Relaxed structures from a DFT study of interstitial H in amorphous In-Ga-Zn oxide (In:Ga:Zn = 1:2:1)

They can include metastable forms and reference structures, such as a clean host or a free molecule. Learned potentials proposed many of the starting structures, and made any amorphous part.

A periodic cell (Ga36HIn18O99Zn18, charge +1), relaxed in HSE06:
172
Lattice="13.0268 0 0 0 13.0268 0 0 0 13.0268" pbc="T T T"
Ga 3.301 8.313 0.027
Ga 1.273 2.562 0.125
O 8.568 12.95 0.12
O 12.87 3.784 0.155
Ga 10.479 8.031 0.36
O 8.167 5.39 0.513
O 4.798 9.197 0.52
O 7.043 2.572 0.622
Ga 8.631 1.603 0.719
O 12.373 8.41 0.909
Ga 11.902 10.26 0.877
O 0.233 11.603 0.864
Ga 11.336 3.105 0.969
O 10.091 9.797 1.009
Ga 1.509 5.892 1.144
Zn 8.787 11.288 1.062
O 2.359 4.271 1.236
Ga 0.107 0.41 1.392
O 1.778 1.274 1.372
O 4.319 2.356 1.501
O 2.877 7.162 1.495
O 7.307 9.938 1.543
O 11.743 1.581 1.889
Ga 9.153 5.507 2.022
O 9.707 7.287 1.966
O 10.659 4.454 2.111
Ga 8.398 8.594 2.272
Zn 5.611 8.953 2.267
Ga 3.751 3.975 2.357
O 5.518 4.542 2.434
In 3.45 0.48 2.467
O 0.365 6.117 2.526
O 6.917 7.498 2.517
O 8.513 1.707 2.572
In 6.379 2.314 2.622
Zn 12.732 8.05 2.813
O 2.99 11.507 2.766
O 9.566 11.904 2.838
O 5.559 0.323 2.902
O 12.027 10.21 2.858
In 0.962 11.027 3.04
Ga 6.47 5.887 3.242
Ga 2.732 7.839 3.202
O 1.339 8.983 3.317
O 0.337 0.03 3.407
O 4.241 8.765 3.529
O 8.185 5.181 3.625
In 11.882 5.205 3.617
Ga 9.175 0.436 3.709
Zn 12.081 1.559 3.779
Ga 10.531 10.688 3.79
O 9.156 9.325 3.884
O 3.2 3.947 4.173
O 12.544 3.376 4.307
O 3.14 0.976 4.43
Ga 6.044 12.57 4.483
O 12.108 7.094 4.558
H 9.185 8.736 4.649
In 3.526 10.365 4.582
O 6.068 2.674 4.661
O 2.436 6.835 4.742
O 10.663 0.707 4.758
O 5.609 6.321 4.765
O 7.764 0.17 4.855
Zn 1.388 3.72 4.921
O 5.553 10.867 4.857
Zn 3.861 5.534 5.107
Zn 4.229 2.362 5.168
O 1.649 11.123 5.168
In 1.457 0.211 5.354
Ga 8.645 4.625 5.397
O 10.471 5.054 5.489
Ga 0.758 6.993 5.516
O 11.093 10.946 5.517
O 8.6 2.845 5.739
Ga 7.132 1.674 5.856
O 5.614 0.382 6.123
O 1.107 2.18 6.07
Zn 11.809 3.579 6.15
O 0.628 5.211 6.098
Zn 10.932 6.923 6.133
O 3.749 9.214 6.443
Ga 11.198 13.004 6.373
Ga 6.163 6.466 6.5
O 0.351 8.434 6.551
In 6.038 9.935 6.662
In 0.268 10.485 6.681
O 7.643 5.424 6.785
O 9.596 8.228 6.776
O 12.953 12.576 6.759
O 4.462 5.761 7.019
O 7.874 10.861 7.045
O 11.226 1.8 7.14
O 4.033 2.383 7.144
In 9.941 10.253 7.128
Zn 3.331 7.377 7.263
O 2.687 0.168 7.435
O 6.328 8.037 7.416
Ga 4.49 0.546 7.518
Zn 9.354 2.322 7.461
Ga 2.156 2.098 7.559
O 7.696 1.195 7.68
O 10.044 12.328 7.669
Ga 8.211 12.461 7.933
Ga 0.876 5.028 8.045
O 12.316 3.962 8.064
O 1.654 6.717 8.101
O 11.387 6.768 8.147
Ga 3.399 9.905 8.167
O 11.84 9.954 8.234
O 4.973 10.878 8.229
O 2.241 3.792 8.282
Zn 4.309 4.191 8.266
O 1.736 10.603 8.316
Zn 12.976 8.048 8.469
Ga 12.303 2.163 8.619
Ga 9.809 7.721 8.559
O 9.295 3.692 8.768
O 6.051 3.519 8.919
Zn 10.799 5.017 8.879
O 0.953 1.518 8.955
In 7.537 4.945 9.031
O 3.717 8.295 9.068
In 1.536 12.509 9.129
O 5.036 0.425 9.25
Zn 5.676 7.977 9.36
O 8.963 6.45 9.513
O 9.668 9.306 9.569
O 7.772 12.07 9.656
In 6.543 1.759 9.807
Zn 6.124 11.073 9.762
O 3.611 5.117 9.992
O 0.797 5.102 10.101
O 6.217 6.283 10.104
O 11.415 1.772 10.159
In 2.261 6.902 10.169
In 11.461 10.597 10.171
Zn 2.211 3.769 10.312
O 0.493 8.033 10.345
O 6.618 9.234 10.543
O 0.04 12.014 10.52
O 8.264 1.359 10.82
In 9.685 2.861 10.784
O 10.816 4.625 10.795
Ga 8.441 9.224 10.95
O 2.625 12.418 10.951
Ga 4.33 13.015 11.001
O 10.515 12.274 11.088
Ga 12.004 0.383 11.224
O 7.994 4.266 11.161
Ga 4.85 5.732 11.165
Ga 8.659 12.54 11.288
O 5.4 11.651 11.499
O 5.113 1.553 11.579
In 9.235 5.984 11.615
In 12.536 5.318 11.709
O 3.736 7.13 11.713
O 2.6 2.803 11.912
O 12.051 9.804 11.973
O 8.238 10.753 11.976
Zn 1.38 11.29 12.057
O 8.908 7.981 12.198
Ga 0.317 8.389 12.188
O 5.259 4.404 12.414
O 11.053 6.536 12.506
O 0.987 6.572 12.543
O 1.878 9.404 12.542
O 12.996 1.084 12.584
In 6.279 10.171 12.588
Ga 4.323 2.772 12.662
Ga 7.075 4.153 12.768
O 9.933 2.629 12.924

A periodic cell (Ga36HIn18O99Zn18, charge +1), relaxed in r2SCAN:
172
Lattice="13.0268 0 0 0 13.0268 0 0 0 13.0268" pbc="T T T"
Ga 3.406 8.265 0.009
O 12.839 3.804 0.083
O 8.479 12.965 0.143
Ga 10.377 8.134 0.351
O 8.152 5.414 0.538
O 7.032 2.558 0.591
O 4.859 9.171 0.577
O 10.224 10 0.595
Ga 8.634 1.614 0.729
O 12.393 8.522 0.693
Ga 12.005 10.387 0.699
Ga 11.305 3.164 0.936
O 0.35 11.669 0.927
O 2.393 4.311 1.135
Ga 1.539 5.915 1.059
Zn 8.809 11.291 1.069
Ga 0.065 0.454 1.375
O 1.693 1.387 1.357
O 4.304 2.379 1.42
O 2.949 7.123 1.465
O 7.364 9.975 1.647
O 11.67 1.6 1.829
Ga 9.179 5.625 2.017
O 9.718 7.426 1.996
O 10.671 4.533 2.06
Ga 3.825 4.065 2.211
O 5.61 4.559 2.303
Zn 5.673 8.999 2.332
In 3.389 0.584 2.411
O 0.338 6.231 2.378
O 8.511 1.728 2.584
In 6.386 2.357 2.591
O 6.938 7.532 2.635
Ga 8.396 8.667 2.632
Zn 12.684 8.134 2.678
O 12.017 10.153 2.733
O 2.964 11.625 2.823
O 9.689 11.971 2.757
O 5.469 0.407 2.927
In 0.922 11.052 3.016
Ga 6.494 5.877 3.236
Ga 2.74 7.822 3.152
O 1.352 8.988 3.291
O 0.261 0.069 3.413
O 4.235 8.766 3.518
O 8.217 5.196 3.604
In 11.957 5.238 3.551
Ga 9.172 0.422 3.693
Zn 11.963 1.574 3.728
Ga 10.526 10.622 3.706
O 3.279 3.994 4.02
O 12.71 3.367 4.068
O 9.205 9.412 4.079
O 2.818 1.373 4.279
Zn 1.588 3.071 4.298
Ga 6.027 12.562 4.434
O 12.071 7.17 4.46
O 6.101 2.75 4.637
In 3.458 10.355 4.552
O 5.553 6.248 4.727
O 2.402 6.802 4.684
O 7.737 0.152 4.829
O 10.615 0.765 4.796
O 5.5 10.877 4.795
Zn 4.286 2.396 5.104
Zn 3.792 5.505 5.113
O 1.589 11.149 5.146
In 1.365 0.22 5.344
Ga 8.699 4.606 5.348
O 10.549 4.911 5.385
Ga 0.729 7.112 5.373
O 11.199 10.986 5.425
O 8.604 2.829 5.714
Ga 7.127 1.687 5.822
O 5.486 0.471 6
O 0.925 2.271 6.028
Zn 12.184 3.528 6.066
O 0.217 5.491 6.196
Zn 11.29 6.51 6.22
Ga 11.178 0.035 6.414
Ga 6.154 6.434 6.439
O 3.744 9.215 6.424
O 0.442 8.495 6.505
In 5.939 9.938 6.613
In 0.135 10.51 6.619
O 7.668 5.426 6.729
In 9.805 10.243 6.766
O 12.936 12.618 6.813
O 4.449 5.803 7.008
O 7.774 10.876 7.004
O 3.976 2.448 7.068
H 8.231 8.148 7.104
O 9.222 8.242 7.077
O 11.23 1.791 7.191
O 2.6 0.25 7.266
Zn 3.294 7.393 7.26
O 6.468 8.036 7.316
Ga 4.41 0.595 7.448
Ga 2.098 2.265 7.441
Zn 9.372 2.352 7.423
O 7.654 1.192 7.641
O 9.983 12.252 7.591
Ga 8.17 12.453 7.924
Ga 0.767 5.16 8.026
O 2.202 3.984 8.081
O 12.258 3.999 8.06
O 1.655 6.801 8.142
O 11.387 6.826 8.14
O 11.659 9.834 8.098
Zn 4.284 4.231 8.243
Ga 3.332 9.93 8.156
O 4.904 10.929 8.185
O 1.662 10.618 8.275
Zn 0.019 8.137 8.413
Ga 12.294 2.226 8.663
O 9.249 3.708 8.745
Ga 9.941 7.821 8.759
O 6.013 3.518 8.874
Zn 10.743 5.03 8.877
O 1.033 1.734 8.954
In 7.522 4.962 8.981
O 3.731 8.328 9.045
In 1.441 12.605 8.952
O 4.885 0.465 9.191
Zn 5.665 8.001 9.321
O 8.978 6.484 9.527
Zn 6.056 11.054 9.736
O 7.663 12.135 9.65
In 6.48 1.729 9.762
O 9.793 9.296 9.863
O 12.712 12.355 9.926
O 3.558 5.044 9.986
O 6.17 6.276 9.984
In 11.433 10.705 10.039
O 0.743 5.105 10.06
O 11.364 1.917 10.19
Zn 2.101 3.694 10.157
In 2.238 6.86 10.21
O 0.436 8.029 10.311
O 6.605 9.251 10.476
O 8.203 1.391 10.818
In 9.603 2.923 10.787
O 10.761 4.688 10.8
O 2.447 12.414 10.86
Ga 4.184 12.993 10.932
Ga 8.383 9.246 11.038
Ga 4.855 5.675 11.092
O 10.429 12.291 11.144
Ga 11.889 0.439 11.151
O 7.923 4.314 11.16
Ga 8.584 12.586 11.305
O 5.205 11.581 11.435
O 5.045 1.485 11.548
In 9.169 6.029 11.635
In 12.486 5.409 11.686
O 3.81 7.111 11.664
O 2.541 2.77 11.798
O 12.598 10.266 11.8
O 8.116 10.814 11.981
Zn 1.404 11.204 11.998
Ga 0.409 8.472 12.118
O 8.741 7.989 12.297
O 5.233 4.377 12.372
O 1.048 6.596 12.443
O 12.968 1.032 12.512
O 10.994 6.642 12.49
O 2.026 9.363 12.513
Ga 4.258 2.76 12.575
In 6.23 10.251 12.634
Ga 7.047 4.17 12.802
O 9.897 2.664 12.909
Ga 1.182 2.524 12.995

A periodic cell (Ga36HIn18O99Zn18, charge +1), relaxed in HSE06:
172
Lattice="13.0268 0 0 0 13.0268 0 0 0 13.0268" pbc="T T T"
Ga 3.404 8.279 0.001
O 12.837 3.766 0.059
O 8.489 12.956 0.125
Ga 10.379 8.13 0.331
O 8.177 5.386 0.531
O 7.032 2.556 0.594
O 4.853 9.192 0.551
O 10.229 9.989 0.586
Ga 8.624 1.6 0.72
O 12.394 8.512 0.704
Ga 12.006 10.37 0.722
Ga 11.305 3.15 0.928
O 0.338 11.658 0.947
O 2.459 4.359 1.138
Ga 1.568 5.929 1.065
Zn 8.813 11.282 1.065
O 1.697 1.356 1.313
Ga 0.068 0.435 1.39
O 4.298 2.377 1.43
O 2.941 7.171 1.469
O 7.354 9.962 1.612
O 11.69 1.597 1.823
O 10.692 4.534 2.049
Ga 9.19 5.611 2.014
O 9.712 7.407 1.957
Ga 3.845 4.065 2.235
O 5.63 4.545 2.314
Zn 5.657 8.978 2.303
In 3.371 0.583 2.415
O 0.349 6.216 2.372
O 8.495 1.693 2.572
In 6.38 2.329 2.581
O 6.923 7.512 2.588
Ga 8.382 8.644 2.581
Zn 12.695 8.126 2.681
O 12.012 10.156 2.744
O 2.946 11.636 2.841
O 9.669 11.939 2.774
O 5.446 0.401 2.927
In 0.912 11.053 3.034
Ga 6.508 5.87 3.232
Ga 2.735 7.851 3.158
O 1.343 9.001 3.301
O 0.274 0.075 3.417
In 11.977 5.229 3.54
O 4.226 8.797 3.513
O 8.235 5.212 3.606
Ga 9.161 0.397 3.689
Zn 11.964 1.575 3.724
Ga 10.504 10.581 3.715
O 3.292 3.995 4.038
O 9.188 9.363 4.025
O 12.713 3.371 4.08
O 2.81 1.371 4.277
Zn 1.596 3.074 4.317
Ga 6.006 12.581 4.444
O 12.094 7.142 4.457
O 6.1 2.728 4.615
In 3.46 10.372 4.562
O 5.578 6.257 4.722
O 2.404 6.819 4.683
O 7.719 0.157 4.821
O 10.609 0.753 4.779
O 5.481 10.904 4.829
Zn 4.287 2.387 5.112
Zn 3.807 5.531 5.098
O 1.592 11.154 5.154
In 1.372 0.22 5.352
Ga 8.708 4.621 5.352
O 10.555 4.916 5.385
Ga 0.737 7.112 5.387
O 11.174 10.937 5.432
O 8.594 2.85 5.716
Ga 7.133 1.694 5.81
O 5.471 0.495 6.004
O 0.933 2.267 6.034
Zn 12.182 3.542 6.074
O 0.228 5.495 6.216
Zn 11.306 6.504 6.22
Ga 11.171 0.055 6.404
Ga 6.168 6.449 6.434
O 3.748 9.229 6.425
O 0.416 8.498 6.507
In 5.95 9.957 6.621
In 0.132 10.512 6.621
O 7.673 5.436 6.734
In 9.824 10.265 6.831
O 12.919 12.611 6.775
O 4.463 5.816 6.997
O 7.785 10.888 7.004
O 3.96 2.46 7.076
H 8.226 8.184 7.117
O 9.212 8.275 7.105
O 11.223 1.81 7.174
O 2.604 0.259 7.284
Zn 3.309 7.402 7.267
O 6.468 8.054 7.301
Zn 9.356 2.362 7.426
Ga 4.41 0.623 7.461
Ga 2.084 2.257 7.458
O 7.653 1.196 7.622
O 9.979 12.282 7.577
Ga 8.166 12.469 7.918
Ga 0.773 5.16 8.042
O 2.191 3.965 8.122
O 12.26 4.003 8.076
O 1.662 6.8 8.139
O 11.376 6.83 8.145
Ga 3.342 9.938 8.149
O 11.663 9.858 8.119
Zn 4.284 4.247 8.237
O 4.919 10.916 8.198
O 1.677 10.636 8.256
Zn 0.013 8.129 8.418
Ga 12.278 2.226 8.654
O 9.246 3.706 8.762
Ga 9.928 7.808 8.768
O 0.998 1.699 8.935
O 6.015 3.527 8.887
Zn 10.746 5.026 8.908
In 7.526 4.958 8.992
O 3.735 8.339 9.042
In 1.445 12.598 8.963
O 4.902 0.473 9.197
Zn 5.674 8.006 9.32
O 8.989 6.459 9.534
O 7.687 12.121 9.64
Zn 6.072 11.06 9.747
In 6.454 1.76 9.802
O 9.798 9.278 9.875
O 12.728 12.318 9.941
O 3.566 5.078 9.979
O 6.172 6.276 9.982
O 0.739 5.136 10.069
In 11.442 10.679 10.067
O 11.343 1.894 10.172
Zn 2.115 3.748 10.182
In 2.247 6.888 10.198
O 0.472 8.055 10.312
O 6.609 9.252 10.483
O 8.188 1.389 10.806
In 9.596 2.913 10.793
O 10.766 4.663 10.831
O 2.458 12.411 10.858
Ga 4.188 12.999 10.936
Ga 8.384 9.239 11.044
Ga 11.876 0.419 11.121
Ga 4.857 5.691 11.096
O 10.424 12.276 11.116
O 7.927 4.311 11.166
Ga 8.585 12.577 11.29
O 5.228 11.61 11.447
O 5.007 1.514 11.547
In 9.179 6.018 11.637
In 12.494 5.397 11.701
O 3.801 7.117 11.664
O 2.52 2.784 11.801
O 12.591 10.25 11.817
O 8.112 10.808 11.974
Zn 1.4 11.194 11.996
Ga 0.409 8.461 12.128
O 8.738 7.972 12.287
O 5.235 4.38 12.364
O 11.016 6.689 12.407
O 12.945 0.989 12.497
O 1.038 6.592 12.456
O 2.02 9.363 12.51
Ga 4.229 2.782 12.595
In 6.233 10.263 12.63
Ga 7.045 4.165 12.803
Ga 1.135 2.444 12.93
O 9.895 2.643 12.912

A periodic cell (Ga36HIn18O99Zn18, charge +1), relaxed in r2SCAN:
172
Lattice="13.0268 0 0 0 13.0268 0 0 0 13.0268" pbc="T T T"
Ga 3.348 8.248 0.078
Ga 1.31 2.701 0.177
O 12.846 3.84 0.182
O 8.563 12.93 0.165
Ga 10.416 8.099 0.37
O 8.199 5.379 0.523
O 7.054 2.543 0.633
O 4.822 9.158 0.599
Ga 8.651 1.589 0.745
O 12.38 8.463 0.849
O 10.224 9.944 0.753
Ga 12.018 10.336 0.814
Zn 8.768 11.171 0.863
O 0.335 11.666 0.944
Ga 11.328 3.112 0.989
O 2.335 4.259 1.206
Ga 1.497 5.897 1.159
Ga 0.08 0.467 1.352
O 1.706 1.397 1.438
O 4.316 2.372 1.462
O 2.935 7.08 1.547
O 7.36 9.941 1.615
O 11.646 1.538 1.896
Ga 9.175 5.544 2.039
O 9.725 7.338 1.972
O 10.68 4.485 2.117
Ga 3.813 4.041 2.261
Zn 5.651 8.971 2.334
O 5.593 4.543 2.353
In 3.4 0.593 2.484
O 0.351 6.167 2.521
Ga 8.394 8.583 2.529
O 8.527 1.718 2.608
In 6.391 2.376 2.637
O 6.913 7.485 2.566
Zn 12.723 8.084 2.78
O 12.02 10.246 2.818
O 3.021 11.631 2.889
O 5.495 0.426 2.989
In 0.972 11.078 3.046
O 9.367 11.828 3.035
Ga 2.727 7.83 3.226
O 1.358 9.02 3.24
Ga 6.479 5.87 3.274
H 8.564 11.329 3.278
O 0.33 0.068 3.47
O 8.197 5.161 3.621
O 4.241 8.767 3.551
In 11.905 5.222 3.661
Ga 9.162 0.548 3.835
Zn 12.053 1.548 3.78
Ga 10.566 10.459 3.873
O 9.151 9.343 3.987
O 12.69 3.347 4.142
O 3.27 4.02 4.061
O 2.848 1.388 4.346
Zn 1.587 3.126 4.428
O 12.076 7.173 4.533
Ga 6.012 12.586 4.51
In 3.51 10.355 4.618
O 6.11 2.776 4.693
O 10.693 0.651 4.788
O 5.559 6.284 4.763
O 2.394 6.867 4.784
O 7.733 0.178 4.914
O 5.56 10.874 4.853
Zn 3.781 5.542 5.145
Zn 4.291 2.422 5.17
O 1.623 11.125 5.19
In 1.405 0.203 5.405
Ga 8.705 4.607 5.384
O 10.517 5.061 5.448
Ga 0.693 6.99 5.526
O 11.187 10.915 5.546
O 8.659 2.802 5.688
Ga 7.12 1.726 5.892
O 5.503 0.49 6.061
O 0.954 2.237 6.097
Zn 12.245 3.593 6.13
Zn 10.87 6.937 6.114
O 0.452 5.276 6.178
Ga 6.161 6.423 6.488
O 3.762 9.204 6.456
Ga 11.212 13.002 6.455
O 0.365 8.431 6.575
In 6.031 9.886 6.654
In 0.217 10.461 6.689
O 7.64 5.363 6.76
O 9.579 8.166 6.901
O 12.964 12.572 6.877
O 4.445 5.759 7.033
In 9.895 10.19 7.047
O 3.985 2.432 7.123
O 7.842 10.856 7.057
O 11.249 1.761 7.173
O 2.63 0.215 7.321
Zn 3.313 7.383 7.266
Zn 9.416 2.356 7.428
O 6.328 7.991 7.418
Ga 4.426 0.584 7.506
Ga 2.11 2.209 7.524
O 7.689 1.21 7.677
O 10.026 12.264 7.683
Ga 8.198 12.46 7.931
O 12.308 3.947 8.118
Ga 0.82 5.105 8.073
O 1.674 6.76 8.146
O 2.225 3.89 8.243
O 11.436 6.738 8.203
Ga 3.392 9.913 8.186
O 11.804 9.895 8.237
O 4.961 10.906 8.194
Zn 4.295 4.212 8.29
O 1.725 10.6 8.31
Zn 12.991 8.059 8.493
Ga 12.3 2.166 8.661
Ga 9.899 7.724 8.662
O 9.286 3.692 8.763
O 6.032 3.49 8.906
Zn 10.797 5 8.885
O 1.001 1.615 8.978
In 7.53 4.937 9.015
In 1.467 12.552 9.02
O 3.728 8.308 9.091
O 4.932 0.439 9.233
Zn 5.667 7.946 9.343
O 8.934 6.475 9.544
O 9.725 9.294 9.707
Zn 6.093 11.055 9.74
O 7.681 12.159 9.659
In 6.521 1.707 9.792
O 3.603 5.077 10.024
O 0.789 5.11 10.116
O 6.212 6.262 10.091
O 11.36 1.802 10.172
In 2.283 6.896 10.208
In 11.455 10.642 10.151
Zn 2.166 3.732 10.276
O 12.927 12.174 10.295
O 0.489 8.019 10.374
O 6.594 9.224 10.507
In 9.649 2.887 10.802
O 10.783 4.649 10.834
O 8.225 1.381 10.887
O 2.526 12.362 10.893
Ga 8.4 9.197 10.973
Ga 4.234 12.964 10.976
Ga 11.948 0.418 11.233
O 7.965 4.273 11.164
Ga 4.869 5.689 11.17
O 10.464 12.268 11.154
Ga 8.618 12.574 11.296
O 5.299 11.583 11.461
O 5.098 1.461 11.585
In 9.198 6.024 11.625
In 12.511 5.381 11.702
O 3.793 7.1 11.741
O 2.592 2.787 11.891
O 12.481 10.105 11.927
O 8.145 10.774 11.944
Zn 1.31 11.181 11.944
Ga 0.378 8.395 12.205
O 11.059 6.747 12.339
O 8.767 7.998 12.294
O 5.268 4.363 12.422
O 1.024 6.566 12.549
O 12.952 1.119 12.583
Ga 4.327 2.731 12.61
O 1.969 9.348 12.58
In 6.219 10.134 12.578
Ga 7.09 4.137 12.794
O 9.922 2.639 12.943

A periodic cell (Ga36HIn18O99Zn18, charge +1), relaxed in HSE06:
172
Lattice="13.0268 0 0 0 13.0268 0 0 0 13.0268" pbc="T T T"
Ga 3.376 8.229 0.082
O 8.569 12.926 0.141
O 12.868 3.815 0.192
Ga 1.458 2.912 0.362
Ga 10.427 8.105 0.359
O 8.222 5.383 0.538
O 7.039 2.543 0.638
O 4.846 9.14 0.594
Ga 8.637 1.58 0.727
O 10.26 9.966 0.67
O 12.393 8.486 0.806
Ga 12.046 10.351 0.786
Zn 8.774 11.157 0.836
Ga 11.331 3.103 0.984
O 0.358 11.672 0.982
Ga 0.044 0.486 1.117
Ga 1.481 5.979 1.201
O 2.329 4.337 1.342
O 1.662 1.392 1.382
O 4.279 2.394 1.484
O 2.933 7.116 1.57
O 7.377 9.937 1.616
O 11.696 1.526 1.858
Ga 9.206 5.552 2.044
O 9.731 7.355 1.962
O 10.701 4.482 2.125
Ga 3.854 4.053 2.328
Zn 5.659 8.972 2.337
O 5.621 4.544 2.367
In 3.351 0.602 2.505
O 0.29 6.207 2.513
Ga 8.392 8.58 2.53
O 8.515 1.686 2.59
In 6.396 2.344 2.64
O 6.915 7.488 2.578
Zn 12.709 8.124 2.79
O 12.013 10.239 2.795
O 3.005 11.65 2.9
O 5.46 0.431 2.987
O 9.365 11.816 3.025
In 0.951 11.125 3.082
Ga 2.717 7.885 3.239
O 1.346 9.061 3.227
Ga 6.504 5.872 3.286
H 8.567 11.31 3.252
O 0.378 0.067 3.599
O 8.222 5.182 3.627
O 4.234 8.806 3.551
Zn 12.102 1.511 3.739
In 11.911 5.212 3.684
Ga 9.16 0.531 3.824
Ga 10.568 10.457 3.856
O 9.16 9.339 3.976
O 12.704 3.343 4.143
O 3.294 4.025 4.105
O 2.852 1.403 4.359
Zn 1.599 3.122 4.463
Ga 5.991 12.603 4.509
O 12.085 7.16 4.56
In 3.51 10.376 4.63
O 6.12 2.751 4.679
O 10.694 0.651 4.757
O 5.578 6.285 4.768
O 2.377 6.865 4.75
O 7.719 0.18 4.891
O 5.545 10.898 4.877
Zn 3.786 5.583 5.149
Zn 4.303 2.423 5.189
O 1.651 11.114 5.224
In 1.42 0.198 5.447
Ga 8.709 4.612 5.392
O 10.513 5.064 5.443
Ga 0.697 6.981 5.539
O 11.19 10.891 5.524
O 8.652 2.814 5.702
Ga 7.134 1.72 5.886
O 5.501 0.499 6.07
O 0.972 2.242 6.125
Zn 12.272 3.563 6.138
Zn 10.857 6.929 6.12
O 0.475 5.266 6.196
Ga 11.217 13.007 6.427
Ga 6.168 6.428 6.493
O 3.771 9.2 6.459
O 0.435 8.432 6.583
In 6.023 9.892 6.657
In 0.221 10.452 6.701
O 7.639 5.365 6.767
O 9.567 8.165 6.908
O 12.953 12.552 6.857
O 4.455 5.766 7.037
In 9.891 10.183 7.003
O 11.257 1.768 7.14
O 3.983 2.433 7.14
O 7.838 10.839 7.063
O 2.629 0.222 7.344
Zn 3.321 7.384 7.297
Zn 9.419 2.354 7.438
O 6.321 8.001 7.406
Ga 4.423 0.592 7.511
Ga 2.111 2.208 7.555
O 10.009 12.255 7.619
O 7.692 1.196 7.664
Ga 8.197 12.447 7.921
O 12.319 3.938 8.133
Ga 0.834 5.083 8.089
O 1.681 6.738 8.169
O 11.425 6.734 8.204
O 11.78 9.837 8.2
Ga 3.39 9.91 8.177
O 4.956 10.9 8.191
O 2.235 3.876 8.289
Zn 4.305 4.215 8.302
O 1.735 10.607 8.311
Zn 12.994 8.031 8.483
Ga 12.289 2.149 8.65
Ga 9.894 7.721 8.661
O 9.28 3.695 8.772
O 6.044 3.481 8.939
Zn 10.807 4.99 8.903
O 0.986 1.609 8.982
In 7.539 4.928 9.027
In 1.445 12.547 9.018
O 3.725 8.314 9.1
O 4.906 0.446 9.244
Zn 5.673 7.943 9.335
O 8.948 6.461 9.55
O 7.634 12.189 9.644
O 9.731 9.264 9.735
Zn 6.076 11.045 9.743
In 6.513 1.685 9.789
O 3.612 5.082 10.034
O 12.764 12.198 10.029
O 11.248 1.767 10.082
O 0.791 5.117 10.145
O 6.21 6.252 10.074
In 11.461 10.58 10.117
In 2.29 6.887 10.213
Zn 2.169 3.747 10.321
O 0.504 8.014 10.38
O 6.593 9.218 10.508
In 9.636 2.895 10.809
O 8.204 1.388 10.893
O 10.8 4.635 10.852
O 2.474 12.373 10.907
Ga 8.395 9.194 10.984
Ga 4.199 12.956 10.974
Ga 11.824 0.341 11.091
O 10.386 12.171 11.078
O 7.982 4.291 11.184
Ga 4.883 5.682 11.169
Ga 8.585 12.567 11.276
O 5.229 11.551 11.45
O 5.072 1.438 11.594
In 9.219 6.022 11.626
In 12.518 5.372 11.725
O 3.795 7.08 11.748
O 12.574 10.177 11.894
O 8.09 10.773 11.94
O 2.629 2.891 11.982
Zn 1.394 11.148 12.001
Ga 0.405 8.408 12.196
O 8.787 7.991 12.286
O 12.797 0.998 12.427
O 5.3 4.368 12.428
O 11.063 6.723 12.364
Ga 4.379 2.732 12.629
O 1.026 6.564 12.566
O 2.005 9.328 12.59
In 6.194 10.137 12.562
Ga 7.116 4.147 12.814
O 9.903 2.656 12.957
